Relaxed structures from a DFT study of interstitial Ti at the Lomer edge dislocation in Ge (Fd-3m)

They can include metastable forms and reference structures, such as a clean host or a free molecule. Learned potentials proposed many of the starting structures, and made any amorphous part.

The defect in the dipole's cell (Ge560Ti, charge +1, net moment 1 μB), relaxed in r2SCAN:
561
Lattice="19.962 -20.1924 -2.0262 19.9653 20.1924 1.9898 0 0 16.0607" pbc="T T T"
Ge 37.494 -0.634 -0.056
Ge 20.068 -18.023 -0.019
Ge 22.169 -16.579 -0.021
Ge 18.222 -16.502 -0.008
Ge 24.503 -12.267 -0.02
Ge 16.589 -12.195 -0.009
Ge 20.518 -12.225 0.005
Ge 12.66 -12.077 -0.008
Ge 26.568 -10.853 -0.023
Ge 10.644 -10.758 -0.011
Ge 14.663 -10.752 -0.012
Ge 18.564 -10.779 -0.012
Ge 22.52 -10.79 -0.01
Ge 8.641 -6.769 -0.008
Ge 12.636 -6.767 -0.012
Ge 16.511 -6.602 -0.013
Ge 20.383 -6.486 -0.018
Ge 24.411 -6.452 -0.02
Ge 28.512 -6.356 -0.01
Ge 32.635 -6.329 -0.027
Ge 10.637 -5.471 -0.01
Ge 6.777 -5.261 -0.009
Ge 14.499 -5.26 -0.012
Ge 18.346 -5.05 -0.017
Ge 22.322 -5.03 -0.019
Ge 26.379 -4.965 -0.019
Ge 34.789 -4.97 -0.033
Ge 30.544 -4.847 -0.002
Ge 9.398 -1.309 -0.01
Ge 11.888 -1.309 -0.011
Ge 5.642 -0.818 -0.005
Ge 15.648 -0.817 -0.016
Ge 33.168 -0.845 -0.039
Ge 1.618 -0.733 -0.007
Ge 19.68 -0.742 -0.017
Ge 23.717 -0.694 -0.02
Ge 27.817 -0.565 -0.021
Ge 19.686 -19.434 1.986
Ge 18.377 -15.102 2.001
Ge 22.34 -15.149 1.988
Ge 20.413 -13.673 1.994
Ge 24.428 -13.735 1.985
Ge 16.521 -13.575 1.993
Ge 10.641 -9.423 1.998
Ge 14.657 -9.415 1.997
Ge 18.554 -9.387 1.995
Ge 26.555 -9.359 1.99
Ge 22.503 -9.348 1.995
Ge 30.6 -9.347 1.983
Ge 8.627 -8.1 1.999
Ge 12.651 -8.097 1.996
Ge 16.582 -7.97 1.995
Ge 20.484 -7.91 1.991
Ge 24.501 -7.91 1.991
Ge 28.562 -7.857 1.995
Ge 10.639 -4.17 1.997
Ge 6.865 -3.901 1.999
Ge 14.414 -3.899 1.996
Ge 18.163 -3.634 1.99
Ge 22.143 -3.596 1.987
Ge 26.252 -3.497 1.983
Ge 34.946 -3.514 1.976
Ge 30.548 -3.3 1.999
Ge 8.867 -2.595 1.997
Ge 12.411 -2.597 1.997
Ge 5.188 -2.215 2.001
Ge 16.091 -2.213 1.992
Ge 20.041 -2.149 1.99
Ge 24.059 -2.11 1.988
Ge 37.122 -2.073 1.95
Ge 28.221 -1.978 1.99
Ge 8.28 1.973 2.001
Ge 13.016 1.973 1.994
Ge 4.117 2.118 2.004
Ge 17.186 2.115 1.99
Ge 21.207 2.159 1.987
Ge 25.158 2.22 1.987
Ge 36.12 2.287 1.961
Ge 28.845 2.598 1.979
Ge 32.417 2.557 1.97
Ge 10.647 3.24 1.998
Ge 6.311 3.5 2.001
Ge 14.987 3.497 1.994
Ge 19.101 3.604 1.99
Ge 23.084 3.645 1.988
Ge 26.838 3.903 1.98
Ge 34.394 3.914 1.979
Ge 30.643 4.143 1.974
Ge 8.621 7.824 2.001
Ge 12.672 7.824 1.997
Ge 16.755 7.921 1.993
Ge 20.767 7.924 1.988
Ge 24.667 7.986 1.985
Ge 28.607 8.096 1.978
Ge 10.643 9.328 2
Ge 14.683 9.341 1.995
Ge 18.754 9.372 1.991
Ge 22.693 9.406 1.985
Ge 26.599 9.421 1.98
Ge 24.732 13.585 1.983
Ge 16.817 13.742 1.99
Ge 20.849 13.711 1.987
Ge 22.893 15.137 1.985
Ge 18.903 15.17 1.987
Ge 32.904 -2.08 2.052
Ge 20.051 -18.029 3.996
Ge 22.155 -16.586 3.993
Ge 18.182 -16.533 3.997
Ge 24.496 -12.273 3.993
Ge 16.583 -12.204 4.001
Ge 20.499 -12.248 3.997
Ge 12.654 -12.08 4.003
Ge 26.562 -10.86 3.993
Ge 10.641 -10.759 4.005
Ge 14.659 -10.758 4.001
Ge 18.557 -10.785 3.999
Ge 22.506 -10.805 3.994
Ge 8.642 -6.77 4.006
Ge 12.636 -6.766 4.003
Ge 16.512 -6.599 4.001
Ge 20.386 -6.482 3.996
Ge 24.424 -6.441 3.992
Ge 28.537 -6.332 3.996
Ge 32.654 -6.321 3.988
Ge 10.638 -5.47 4.005
Ge 6.779 -5.262 4.006
Ge 14.5 -5.259 4.003
Ge 18.348 -5.049 3.998
Ge 22.329 -5.028 3.995
Ge 26.395 -4.955 3.992
Ge 34.814 -4.969 3.989
Ge 30.584 -4.814 4.004
Ge 9.395 -1.309 4.005
Ge 11.887 -1.308 4.004
Ge 5.635 -0.819 4.01
Ge 15.648 -0.817 3.999
Ge 1.606 -0.74 4.01
Ge 19.681 -0.742 3.998
Ge 23.721 -0.692 3.995
Ge 37.494 -0.684 3.975
Ge 27.823 -0.557 3.994
Ge 33.393 -0.558 3.98
Ge 7.864 0.558 4.008
Ge 13.421 0.558 4.002
Ge 3.762 0.7 4.011
Ge 17.525 0.698 3.998
Ge 21.566 0.751 3.995
Ge 25.598 0.823 3.994
Ge 35.633 0.845 3.955
Ge 29.362 1.306 3.988
Ge 31.854 1.299 3.99
Ge 10.648 4.774 4.006
Ge 6.439 4.96 4.009
Ge 14.857 4.958 4.002
Ge 18.922 5.037 3.997
Ge 22.901 5.061 3.995
Ge 26.75 5.266 3.989
Ge 34.471 5.274 3.987
Ge 30.626 5.462 3.979
Ge 8.595 6.306 4.007
Ge 12.698 6.306 4.004
Ge 16.829 6.454 4
Ge 20.861 6.496 3.996
Ge 24.737 6.612 3.991
Ge 28.624 6.76 3.983
Ge 32.609 6.781 3.986
Ge 14.683 10.844 4.003
Ge 18.753 10.827 3.997
Ge 22.691 10.801 3.993
Ge 26.596 10.761 3.99
Ge 24.669 12.211 3.99
Ge 16.747 12.274 3.999
Ge 20.759 12.282 3.994
Ge 12.662 12.352 4.008
Ge 19.079 16.619 3.985
Ge 23.077 16.557 3.993
Ge 21.201 18.049 3.989
Ge 19.686 -19.434 6.006
Ge 22.339 -15.151 5.999
Ge 18.376 -15.103 5.994
Ge 20.412 -13.675 5.997
Ge 24.426 -13.739 5.997
Ge 16.52 -13.575 6.009
Ge 10.641 -9.423 6.012
Ge 14.658 -9.415 6.006
Ge 18.555 -9.387 6.004
Ge 26.559 -9.355 5.995
Ge 22.506 -9.346 5.993
Ge 30.605 -9.345 5.994
Ge 8.628 -8.1 6.014
Ge 12.652 -8.097 6.01
Ge 16.583 -7.97 6.007
Ge 20.485 -7.91 6.002
Ge 24.504 -7.907 5.995
Ge 28.569 -7.85 5.995
Ge 10.64 -4.17 6.012
Ge 6.867 -3.901 6.014
Ge 14.415 -3.899 6.011
Ge 18.165 -3.633 6.005
Ge 22.147 -3.595 6.002
Ge 26.261 -3.494 5.998
Ge 34.952 -3.499 5.991
Ge 30.596 -3.254 5.994
Ge 8.868 -2.595 6.012
Ge 12.412 -2.596 6.012
Ge 5.19 -2.215 6.017
Ge 16.092 -2.213 6.007
Ge 20.043 -2.149 6.005
Ge 24.064 -2.109 6.002
Ge 37.143 -2.099 5.987
Ge 28.233 -1.976 5.998
Ge 32.977 -1.982 5.991
Ge 8.275 1.972 6.016
Ge 13.015 1.972 6.009
Ge 4.107 2.116 6.019
Ge 17.185 2.115 6.005
Ge 21.205 2.159 6.002
Ge 25.155 2.221 6
Ge 36.07 2.232 5.989
Ge 28.839 2.601 5.995
Ge 32.392 2.596 5.994
Ge 10.645 3.239 6.012
Ge 6.305 3.497 6.015
Ge 14.986 3.496 6.009
Ge 19.1 3.604 6.005
Ge 23.082 3.645 6.002
Ge 26.834 3.904 5.997
Ge 34.389 3.91 5.992
Ge 30.618 4.168 5.994
Ge 8.619 7.822 6.015
Ge 12.673 7.823 6.012
Ge 16.756 7.921 6.008
Ge 20.767 7.924 6.003
Ge 24.668 7.983 5.999
Ge 28.607 8.091 5.996
Ge 10.644 9.325 6.015
Ge 14.684 9.341 6.01
Ge 18.755 9.374 6.005
Ge 22.694 9.406 6.001
Ge 26.6 9.418 5.998
Ge 24.735 13.584 5.997
Ge 16.83 13.739 6.008
Ge 20.851 13.715 5.999
Ge 22.897 15.138 6
Ge 18.909 15.179 5.997
Ge 20.068 -18.023 8.011
Ge 22.168 -16.58 8.008
Ge 18.222 -16.502 8.003
Ge 24.501 -12.27 8
Ge 16.588 -12.196 8.01
Ge 20.517 -12.226 7.987
Ge 12.66 -12.076 8.013
Ge 26.566 -10.859 7.999
Ge 10.644 -10.758 8.02
Ge 14.663 -10.752 8.014
Ge 18.563 -10.779 8.011
Ge 22.519 -10.791 7.995
Ge 8.642 -6.769 8.021
Ge 12.637 -6.767 8.017
Ge 16.513 -6.601 8.015
Ge 20.387 -6.484 8.009
Ge 24.42 -6.447 8.005
Ge 28.536 -6.333 7.995
Ge 32.654 -6.321 7.998
Ge 10.639 -5.471 8.02
Ge 6.778 -5.261 8.021
Ge 14.501 -5.26 8.018
Ge 18.349 -5.05 8.012
Ge 22.328 -5.029 8.009
Ge 26.392 -4.959 8.002
Ge 34.813 -4.968 7.992
Ge 30.583 -4.814 7.983
Ge 9.396 -1.309 8.02
Ge 11.887 -1.308 8.02
Ge 5.635 -0.819 8.026
Ge 15.648 -0.817 8.015
Ge 1.606 -0.74 8.029
Ge 19.681 -0.742 8.013
Ge 23.72 -0.692 8.009
Ge 37.494 -0.684 7.998
Ge 27.823 -0.557 8.001
Ge 33.393 -0.558 8.002
Ge 7.864 0.558 8.023
Ge 13.421 0.558 8.017
Ge 3.762 0.7 8.028
Ge 17.525 0.698 8.013
Ge 21.566 0.751 8.01
Ge 25.597 0.823 8.007
Ge 35.633 0.845 8.023
Ge 29.362 1.306 8.002
Ge 31.854 1.299 7.997
Ge 10.648 4.773 8.02
Ge 6.438 4.959 8.023
Ge 14.858 4.957 8.017
Ge 18.922 5.037 8.013
Ge 22.9 5.062 8.009
Ge 26.75 5.266 8.005
Ge 34.471 5.274 7.997
Ge 30.625 5.462 8.008
Ge 8.595 6.304 8.021
Ge 12.698 6.304 8.018
Ge 16.829 6.454 8.016
Ge 20.861 6.497 8.012
Ge 24.737 6.612 8.007
Ge 28.623 6.761 8.009
Ge 32.608 6.78 7.999
Ge 14.687 10.844 8.017
Ge 18.757 10.825 8.014
Ge 22.689 10.805 8.007
Ge 26.596 10.761 8.005
Ge 24.669 12.212 8.006
Ge 16.754 12.272 8.016
Ge 20.758 12.288 8.01
Ge 12.668 12.353 8.019
Ge 19.097 16.604 8.013
Ge 23.082 16.556 8.009
Ge 21.205 18.045 8.009
Ge 32.904 -2.08 9.931
Ge 19.705 -19.422 10.022
Ge 22.356 -15.141 10.011
Ge 18.438 -15.033 9.97
Ge 24.44 -13.73 10.011
Ge 16.537 -13.561 10.021
Ge 20.458 -13.625 9.994
Ge 10.642 -9.42 10.026
Ge 14.66 -9.415 10.022
Ge 18.558 -9.388 10.019
Ge 22.501 -9.354 10.011
Ge 26.555 -9.36 10.003
Ge 30.6 -9.348 10.005
Ge 8.627 -8.099 10.029
Ge 12.653 -8.096 10.026
Ge 16.584 -7.971 10.022
Ge 20.486 -7.91 10.017
Ge 24.499 -7.914 10.01
Ge 28.561 -7.858 9.996
Ge 10.639 -4.17 10.027
Ge 6.865 -3.9 10.029
Ge 14.415 -3.9 10.025
Ge 18.164 -3.635 10.02
Ge 22.143 -3.597 10.016
Ge 26.251 -3.499 10.011
Ge 34.945 -3.514 10.007
Ge 30.548 -3.3 9.988
Ge 8.868 -2.595 10.027
Ge 12.412 -2.597 10.027
Ge 5.188 -2.214 10.033
Ge 16.091 -2.214 10.022
Ge 20.041 -2.15 10.02
Ge 24.059 -2.11 10.015
Ge 37.122 -2.073 10.023
Ge 28.22 -1.979 10.005
Ge 8.28 1.972 10.03
Ge 13.016 1.972 10.024
Ge 4.116 2.118 10.035
Ge 17.186 2.115 10.02
Ge 21.207 2.158 10.017
Ge 25.157 2.22 10.013
Ge 36.119 2.285 10.019
Ge 28.845 2.599 10.011
Ge 32.416 2.558 10.017
Ge 10.648 3.239 10.027
Ge 6.311 3.499 10.03
Ge 14.987 3.496 10.025
Ge 19.101 3.604 10.021
Ge 23.084 3.645 10.017
Ge 26.838 3.903 10.013
Ge 34.394 3.913 10.006
Ge 30.642 4.144 10.013
Ge 8.622 7.822 10.027
Ge 12.674 7.823 10.025
Ge 16.757 7.921 10.023
Ge 20.767 7.925 10.019
Ge 24.666 7.988 10.012
Ge 28.606 8.097 10.014
Ge 10.645 9.326 10.025
Ge 14.685 9.341 10.024
Ge 18.755 9.374 10.023
Ge 22.692 9.409 10.014
Ge 26.598 9.421 10.015
Ge 24.734 13.585 10.013
Ge 16.83 13.739 10.023
Ge 20.851 13.715 10.023
Ge 22.896 15.139 10.017
Ge 18.909 15.178 10.027
Ge 20.111 -18.014 12.027
Ge 22.201 -16.571 12.024
Ge 18.418 -16.326 12.027
Ge 24.504 -12.267 12.02
Ge 16.595 -12.194 12.031
Ge 20.513 -12.235 12.027
Ge 12.661 -12.07 12.033
Ge 26.569 -10.853 12.018
Ge 10.644 -10.754 12.035
Ge 14.667 -10.752 12.031
Ge 18.567 -10.777 12.029
Ge 22.516 -10.796 12.023
Ge 8.641 -6.769 12.037
Ge 12.636 -6.766 12.033
Ge 16.512 -6.602 12.031
Ge 20.383 -6.487 12.025
Ge 24.41 -6.453 12.019
Ge 28.512 -6.357 12.001
Ge 32.635 -6.33 12.013
Ge 10.637 -5.47 12.035
Ge 6.777 -5.261 12.037
Ge 14.5 -5.26 12.033
Ge 18.346 -5.051 12.028
Ge 22.322 -5.031 12.024
Ge 26.379 -4.966 12.015
Ge 34.789 -4.971 12.015
Ge 30.544 -4.847 11.99
Ge 9.398 -1.31 12.035
Ge 11.888 -1.309 12.035
Ge 5.642 -0.818 12.041
Ge 15.648 -0.817 12.029
Ge 33.164 -0.844 12.022
Ge 1.618 -0.733 12.047
Ge 19.68 -0.743 12.027
Ge 23.717 -0.694 12.024
Ge 27.816 -0.566 12.016
Ge 37.494 -0.635 12.029
Ge 7.87 0.559 12.039
Ge 13.421 0.557 12.031
Ge 3.774 0.704 12.044
Ge 17.525 0.698 12.028
Ge 21.565 0.751 12.025
Ge 25.594 0.823 12.021
Ge 31.837 1.232 12.006
Ge 29.339 1.314 12.031
Ge 10.651 4.774 12.035
Ge 6.448 4.962 12.037
Ge 14.859 4.958 12.032
Ge 18.923 5.037 12.028
Ge 22.903 5.062 12.024
Ge 26.747 5.272 12.015
Ge 34.485 5.286 12.003
Ge 30.641 5.474 12.001
Ge 8.601 6.307 12.035
Ge 12.7 6.306 12.033
Ge 16.83 6.454 12.031
Ge 20.862 6.496 12.027
Ge 24.735 6.617 12.019
Ge 28.625 6.762 12.023
Ge 32.624 6.793 12.016
Ge 14.682 10.844 12.032
Ge 18.753 10.827 12.031
Ge 22.691 10.802 12.024
Ge 26.594 10.765 12.021
Ge 24.667 12.214 12.022
Ge 16.747 12.274 12.032
Ge 20.759 12.282 12.028
Ge 12.662 12.352 12.029
Ge 19.079 16.619 12.04
Ge 23.077 16.558 12.026
Ge 21.2 18.049 12.03
Ge 35.781 1.055 12.117
Ge 19.705 -19.423 14.031
Ge 22.356 -15.14 14.036
Ge 24.441 -13.729 14.031
Ge 16.537 -13.56 14.042
Ge 10.642 -9.42 14.044
Ge 14.66 -9.415 14.041
Ge 18.558 -9.388 14.039
Ge 22.501 -9.353 14.034
Ge 26.557 -9.355 14.028
Ge 30.598 -9.348 14.025
Ge 8.627 -8.099 14.044
Ge 12.653 -8.096 14.041
Ge 16.584 -7.97 14.04
Ge 20.486 -7.91 14.036
Ge 24.499 -7.912 14.03
Ge 28.564 -7.849 14.026
Ge 10.636 -4.17 14.043
Ge 6.862 -3.9 14.044
Ge 14.412 -3.9 14.041
Ge 18.159 -3.635 14.035
Ge 22.131 -3.6 14.032
Ge 26.216 -3.514 14.028
Ge 34.852 -3.499 14.021
Ge 30.39 -3.389 14.024
Ge 8.865 -2.594 14.042
Ge 12.409 -2.598 14.043
Ge 5.183 -2.213 14.048
Ge 16.088 -2.214 14.038
Ge 20.034 -2.15 14.035
Ge 32.651 -2.225 14.021
Ge 24.042 -2.113 14.032
Ge 37.095 -2.078 14.017
Ge 28.162 -1.986 14.028
Ti 33.93 0.52 14.022
Ge 8.29 1.973 14.046
Ge 13.019 1.973 14.039
Ge 4.141 2.121 14.05
Ge 17.187 2.115 14.036
Ge 21.208 2.158 14.033
Ge 25.158 2.219 14.031
Ge 36.399 2.464 14.019
Ge 28.826 2.608 14.025
Ge 32.418 2.636 14.024
Ge 10.653 3.24 14.043
Ge 6.327 3.503 14.046
Ge 14.989 3.497 14.04
Ge 19.103 3.604 14.036
Ge 23.085 3.645 14.033
Ge 26.825 3.919 14.027
Ge 34.493 3.934 14.022
Ge 30.599 4.183 14.024
Ge 8.621 7.823 14.044
Ge 12.673 7.823 14.041
Ge 16.755 7.921 14.038
Ge 20.768 7.924 14.034
Ge 24.667 7.985 14.029
Ge 28.607 8.101 14.026
Ge 10.644 9.328 14.042
Ge 14.683 9.341 14.04
Ge 18.754 9.373 14.037
Ge 22.693 9.406 14.031
Ge 26.597 9.423 14.028
Ge 24.732 13.587 14.029
Ge 16.818 13.742 14.042
Ge 20.849 13.712 14.036
Ge 22.892 15.139 14.032
Ge 18.903 15.171 14.038
Ge 18.438 -15.034 14.085
Ge 20.458 -13.626 14.058
Ge 35.78 1.058 15.923
Ge 13.422 0.558 16.047
Ge 17.525 0.698 16.043
Ge 21.565 0.751 16.04
Ge 25.594 0.823 16.04
Ge 31.838 1.23 16.042
Ge 29.341 1.314 16.019
Ge 14.859 4.958 16.047
Ge 18.923 5.037 16.043
Ge 22.903 5.061 16.04
Ge 26.748 5.271 16.039
Ge 34.486 5.286 16.041
Ge 30.641 5.474 16.047
Ge 12.7 6.306 16.049
Ge 16.83 6.454 16.046
Ge 20.862 6.496 16.042
Ge 24.736 6.617 16.038
Ge 28.625 6.761 16.029
Ge 32.624 6.793 16.029
Ge 14.681 10.844 16.048
Ge 18.753 10.825 16.044
Ge 22.691 10.801 16.038
Ge 26.594 10.765 16.035
Ge 24.667 12.213 16.036
Ge 16.747 12.271 16.046
Ge 20.759 12.281 16.041
Ge 12.657 12.35 16.05
Ge 19.058 16.612 16.044
Ge 23.068 16.558 16.04
Ge 21.188 18.049 16.04
Ge 7.87 0.559 16.053
Ge 3.774 0.705 16.055
Ge 10.651 4.775 16.051
Ge 6.448 4.963 16.055
Ge 8.601 6.308 16.053
